MS1 gives PtSn2NbSe8 (P2/m, no. 10) (on the lattice of NbSn2PtS8) an average DOS within approximately ±0.4 eV of the Fermi level of 0.301 states/eV per atom.